Calculated properties

At the HSE06+D3(BJ) level, 1T-PdSe2 shows an average DOS within approximately ±0.2 eV of the Fermi level of 0.298 states/eV per atom and a mean Fermi velocity ⟨vF⟩ of 5.834 10⁵ m/s.

At the EV93 level, the (100) surface of Ni3Sn2Sb (space group Cmcm) (5.9 Å film) (remark: doubtful) shows an average DOS within approximately ±0.2 eV of the Fermi level of 0.485 states/eV per atom.

According to r2SCAN, the (110) surface of Au3Ge2 (space group P-1) (8.9 Å film) (remark: doubtful) has an average DOS within approximately ±0.2 eV of the Fermi level of 0.338 states/eV per atom.

According to PBEsol, RuO2 (space group P42/mnm) has an average DOS within approximately ±0.2 eV of the Fermi level of 0.590 states/eV per atom.